DFT results

According to r²SCAN, CaCu4Ga6 [P-6m2] has an atomic volume of 15.7 A^3/atom.